tetragonal Mg4AsI5 (I4/mmm, no. 139) / vdW-DF-C09 / mean electron effective mass 0.32 electron masses
Ag6STeI2 (C2), -2.25% uniaxial strain along [001], other dimensions held / LAK / calculated smallest direct gap 1.243 eV
orthorhombic K2PdBr3Cl (Amm2, no. 38) / r2SCAN meta-GGA / formation energy -1.5 eV per atom
W2Se3S (Cm) / r2SCAN meta-GGA (remark: doubtful: it includes the strain energy of another functional's geometry) / formation energy -0.7 eV per atom